At the r2SCAN level, W_Ge-doped rutile-type GeO$_2$ (P42/mnm) at 2.08% Ge-site occupancy (7.5×10^20 cm^-3) (periodic array of neutral dopants, at the undoped r2SCAN lattice, site symmetry mmm, no spin-orbit coupling) (remark: not checked against measurements; another form is close in energy, and other methods may prefer it; dopant states pin the Fermi level, so the carrier count is an estimate) shows a calculated W d in-gap level position (majority spin, mean) relative to the valence band maximum of 1.65 eV, a calculated E$_{min}$(W d, majority spin, gap) − E$_{VBM}$ of 1.64 eV, a calculated top of the majority-spin W d level in the gap above the valence band edge of 1.65 eV, a fractional occupation of the majority-spin W d level within the gap of 100 % and a W contribution to the W d level within the band gap, majority-spin channel of 78 %.

At the rev-vdW-DF2 level, Fe_4 on the (101) face of α-cristobalite SiO$_2$, single silanol number 4.9 OH/nm² (lowest form found, unreacted with the surface) (remark: the same calculation in r2SCAN+rVV10 missed its lab check; may include a change of the surface itself; rests on an intact structure that is metastable against reacting with the surface) shows an energy gain per atom on clustering of isolated adatoms (positive if clustering is favourable) of 1.81 eV, a ΔE for detaching one adatom to infinite separation on the surface of 2.95 eV, an energy per atom relative to the bulk metal of 2.57 eV, an average energy per atom needed to remove all atoms of the cluster from the surface to vacuum as free atoms of 2.47 eV and a fragmentation energy into adsorbed clusters of 2 and 2 atoms of 2.86 eV.

At the collision-limit rate theory on PW6B95-D3(BJ)//ωB97X-D3(BJ) level, the bimolecular gas-phase exchange TaHCl$_4$ + AlH$_3$ → TaH$_2$Cl$_3$ + AlH$_2$Cl (remark: not checked against measurements; no saddle was found, and the real rate may be far lower; one step's saddle wasn't found in DFT; the pair may be trapped as a complex) shows a common logarithm of an upper bound on the second-order rate coefficient in cm³ molecule⁻¹ s⁻¹ at 100 °C in the infinite-pressure limit of -9.4, a common logarithm of an upper bound on the second-order rate coefficient in cm³ molecule⁻¹ s⁻¹ at 200 °C in the infinite-pressure limit of -9.3, a common logarithm of an upper bound on the second-order rate coefficient in cm³ molecule⁻¹ s⁻¹ at 300 °C in the infinite-pressure limit of -9.3 and a common logarithm of an upper bound on the second-order rate coefficient in cm³ molecule⁻¹ s⁻¹ at 400 °C in the infinite-pressure limit of -9.3.

At the HSE06-D3(BJ)//r2SCAN+rVV10 level, the etch step (*Ge)GeI3 → *GeI + GeI2(g) (GeI2 leaving; once the site has reacted with 2 HI) on Ge(100)-2×1 with the dangling bond of every dimer atom saturated by one H (1.28 nm² cell) (remark: r2SCAN+rVV10 missed its lab check on desorption; may include the relief of strain in an etched pit) shows a rxn energy (to sep. products) of 1.32 eV and a desorption energy of the gas-phase product of 0.99 eV.

At the r2SCAN on HSE06 geometries level, Cd at the Si position (Cd$_{\mathrm{Si}}$) in β-Si$_3$N$_4$ (charge 0, spin 1, about Cs symmetry, nucleus: N with 2 Si at 1.73 Å and 1 Cd at 2.10 Å, with the most spin) (remark: in a test radical the isotropic part was over 25% off the all-electron value) shows an isotropic part of the nitrogen-14 hyperfine tensor of 22.6 MHz and an axial part b of the ¹⁴N hyperfine interaction (A∥ = a$_{iso}$ + 2b) of 17.0 MHz.

At the ωB97X-D3(BJ) level, the product complex of the gas-phase ligand exchange MoO2F2 + SiH(CH3)3 → MoH(O)2F + SiF(CH3)3 (singlet) shows a molar entropy at 298 K and 1 bar referenced to the isolated reactants of -146.3 J/(mol K) and a q$_{Hirshfeld}$ (first reactant fragment) of -0.18 e.

According to HSE06, a Si dangling bond (backed by two Si and one O) with As in place of the Si near the interface of HfO2/SiO2 on Si(001) (0.5 Å into the Si from interface 4, the lower (001) face of Si against SiO2) (remark: one site in one model; shallow levels aren't counted) has a q for all E$_F$ within the Si band gap of 0.00 e.

At the LAK ΔSCF on r2SCAN geometries level, amorphous indium gallium zinc oxide with an atomic ratio of In:Ga:Zn = 4:1:1 (defect-free, quenched sample 6) (remark: such values missed their lab check; a learned potential made the glass) shows a shift of the mean ΔBE (O 1s − In 3d) from its value in crystalline In$_2$O$_3$ of 0.02 eV, an offset of the mean oxygen 1s minus gallium 2p binding-energy difference from the crystalline beta-Ga$_2$O$_3$ value of -0.44 eV and a shift of the mean ΔBE (O 1s − Zn 2p) from its value in crystalline ZnO of -0.51 eV.

According to PBEsol with a finer k-mesh on r2SCAN+rVV10 geometries, a shorted capacitor of wurtzite Al0.67Sc0.33N (0001) between Al(111) electrodes (8 cation planes thick, ordered alloy with zigzag chains of the rarer cation, fcc Al strained to fit the film, abrupt single-domain model, polarized from bottom to top, with one N vacancy in the outermost layer at the top interface, one per 55 Å², neutral cell) (remark: not checked against measurements; an electrode reconstructed) has an uncorrected E$_{vac}$ relative to N$_2$ at 0 K of 3.58 eV.

At the r2SCAN+rVV10 + harmonic transition-state theory on rescaled rev-vdW-DF2 geometries and vibrations level, inward diffusion of O at the Sc-terminated ScSi(010) surface (axes c < a < b, the most weakly bound atom of an adsorbed layer of 5.2 O atoms/nm² (3 per cell), with the others left on the surface, from its most stable site on the surface to that up to 2.15 Å deep) (remark: not checked against measurements) shows a log10 of the rate coefficient in 1/s at 200 °C of 2.5, a log10 of the rate coefficient in 1/s at 300 °C of 4.3 and a log10 of the rate coefficient in 1/s at 400 °C of 5.6.

According to HSE06, a complex of Si at the Al position and O at the N position (Si$_{\mathrm{Al}}$–O$_{\mathrm{N}}$) in AlN (charge -1, spin 1/2, about Cs symmetry, nucleus: Al with 4 N at 1.86 to 1.89 Å, 3.04 Å from the atom with the most spin, mean of 2 alike) has an e²qQ/h of ²⁷Al of 2.19 MHz, an EFG asymmetry parameter η of 0.44, a N↑ − N↓ in the atom's Voronoi cell of 0.005 electrons, a s-projected spin magnetization within the atom's PAW sphere of 0.003 electrons and a p-orbital spin population in the atom's PAW sphere of 0.002 electrons.

According to RPBE//rev-vdW-DF2, the reaction Si3H8* → SiH3SiH2* + SiH3* on Si-terminated NbSi2(10-12) precovered with 16.9 Nb per nm² (1.53 nm² cell) (remark: the surface itself rearranges; the layer rearranges into a lower form than its reference; the layer is metastable; only an estimate, as no saddle converged; a reactant or product has no intact minimum) has a transition-state energy referenced to the vapor-phase reactant of -1.47 eV.

At the RPBE level, a Si dangling bond (backed by three C) near the interface of Al2O3 on 4H-SiC(0001) (0.9 Å into the 4H-SiC from interface 1, the Si face, (0001), of 4H-SiC against Al2O3, total charge 0, reaction: Si-H + H′2 → Si-H′ + HH′) (remark: one path at one site in one model; the same calculation in HSE06 missed its lab check) shows an initial-state energy relative to the isolated neutral passivated site and gas-phase H$_2$ of 1.61 eV, a transition-state energy relative to the isolated neutral passivated site and gas-phase H$_2$ of 3.33 eV and an E$_{FS}$ relative to isolated neutral passivated site + H$_2$(g) of 1.62 eV.

At the r2SCAN level, Mn at the N position (Mn$_{\mathrm{N}}$) in Ta$_5$N$_6$ [P6$_3$/mcm, #193] (remark: a structure wasn't relaxed in its final electronic state) shows a Bader charge on Mn of 0.01 e, a Mn magnetic moment of 1.86 μB, a relaxation volume of 3.8 Å³, a shortest Mn-N interatomic distance of 2.27 angstrom and a shortest Mn-Ta interatomic distance of 2.28 angstrom.

According to transition-state theory on ωB97M-V//r2SCAN+rVV10, the ligand transfer F* + Al(CH3)3 → CH3* + AlF(CH3)2, which hands CH3 to a top Zr atom (originally bonded to 6 F) on (-111) face of β-ZrF$_4$ (1.80 nm² cell) (remark: r2SCAN+rVV10 missed its lab check on barriers; a higher saddle may lie on the way; a lower path may exist; the products lie above the transition state) has a log10 of the rate per empty site in s⁻¹ for gas-phase reactant at 1 Torr crossing the barrier at 150 °C of 4.5, a log10 of the rate per empty site in s⁻¹ for gas-phase reactant at 1 Torr crossing the barrier at 250 °C of 3.6, a log10 of the rate per empty site in s⁻¹ for gas-phase reactant at 1 Torr crossing the barrier at 350 °C of 3.0, a log10 of the first-order rate constant in s⁻¹ for reaction of the adsorbed reactant at 150 °C of 8.3, a log10 of the first-order rate constant in s⁻¹ for reaction of the adsorbed reactant at 250 °C of 9.1 and a log10 of the first-order rate constant in s⁻¹ for reaction of the adsorbed reactant at 350 °C of 9.7.

According to r2SCAN+rVV10//rev-vdW-DF2, HI on C$_6$H$_6$-precovered Mo(110) (1.7 C$_6$H$_6$/nm²) (1.75 nm² cell) (remark: the same calculation in rev-vdW-DF2 missed its lab check on clean surfaces; an adsorbed state may be short-lived; the clean surface's cell may differ in width) has a change in adsorption energy relative to the clean surface (positive = weaker binding) of 0.03 eV.

At the r2SCAN+rVV10//rev-vdW-DF2 level, O elimination from adsorbed CO$_2$ to adsorbed CO on Si-terminated Mo$_3$Si(110) already carrying 17.0 O/nm² (1.35 nm² cell) (remark: the same calculation in rev-vdW-DF2 missed its lab check on clean surfaces' barriers; the layer has a lower arrangement that the search missed; the surface itself rearranges; counts from the reactant's rearranged layer; the top may be too high, as its layer is in a higher form than the reactant's; the search may have missed a lower arrangement of the layer; may include a further rebuilding of the surface) shows a transition-state energy referenced to the vapor-phase reactant of 1.41 eV.

According to LDA, polar orthorhombic (Pca21) Hf0.5Zr0.5O2 with Al on 3.12% of the cation sites, Sc on 3.12% of the cation sites and compensating vacancies on 1.56% of the O sites (stress-free, one quasi-random Hf15Zr15AlScO63 cell, uniform polarization reversal through the tetragonal structure) (remark: not checked against measurements) has a switching barrier E$_b$ of 41.3 meV per formula unit, an E$_{reversed}$ − E$_{initial}$ (dopants fixed in place) of 12.2 meV per formula unit and a spontaneous polarisation along c, taken as half the switched charge of 51.0 μC/cm².

At the r2SCAN on HSE06 geometries level, W at the Ga position (W$_{\mathrm{Ga}}$) in InGaZnO$_4$ [P2/m, #10] (Ga and Zn ordered in rows, charge +2, spin 1/2, about Cs symmetry, nucleus: In with 6 O at 2.12 to 2.29 Å, 3.69 Å from the atom with the most spin, mean of 2 alike) (remark: sensitive to the k-mesh) shows a N↑ − N↓ in the atom's Voronoi cell of 0.003 electrons.

According to optB88-vdW//rev-vdW-DF2, Co(CO)$_3$(NO) adsorbed on (100)-oriented, Co/Si-terminated CoSi after prior adsorption of 2.6 N(CH$_3$)$_2$ per nm² (1.17 nm² cell) (remark: the same calculation in rev-vdW-DF2 missed its lab check on clean surfaces; a pose with a barely broken bond is lower; an adsorbed state may be short-lived; it may split as it lands) has an energy of adsorption (negative = exothermic) of -2.07 eV.

At the r2SCAN+rVV10//rev-vdW-DF2 level, NiCl$_2$ adsorbed on (111)-oriented, Ni/Si-terminated NiSi after prior adsorption of 3.5 N(CH$_3$)$_2$ per nm² (1.16 nm² cell) (remark: the same calculation in rev-vdW-DF2 missed its lab check on clean surfaces; the layer rearranges into a higher form than its reference, and a lower one may exist; it may split as it lands) shows an energy of adsorption (negative = exothermic) of -3.25 eV and a change in adsorption energy relative to the clean surface (positive = weaker binding) of 0.81 eV.

According to PBEsol on rescaled r2SCAN geometries, a freestanding 0.37 nm thick membrane with (10-10) surface orientation, made of TaSi$_2$ [P6$_2$22, #180] (5 atomic layers, both faces Si-terminated and cut 0.66 Å above the next Si layer) (remark: this method missed its lab check on elements' work functions) has a work function of 4.55 eV.

According to ωB97M-V//ωB97X-D3(BJ), the gas-phase dissociation BMe2(Me-amd)⁻ → BMe2 + Me-amd⁻ (Me-amd: N,N'-dimethylacetamidinato) (remark: not checked against measurements; the ion is at best metastable; a dipole-bound anion wouldn't show in this basis) has a ΔE$_{diss}$(0 K) of 2.75 eV.

At the HSE06 level, an O atom (bonded to 1 Zn at 1.98 Å and 2 Hf at 1.98 to 2.08 Å; 2.8 Å from the defect's centre; 1.0 Å into the amorphous HfO2 from the interface) at an O vacancy with added 2 F (charge 0; 1.4 Å into the amorphous InGa3Zn2O8 from the interface) in a stack of all-amorphous HfO$_2$-on-InGa$_3$Zn$_2$O$_8$ stack (remark: one small model of the interface; includes a wider rearrangement of the stack) shows a net charge on O from ground-state IAO population analysis of -0.90 e.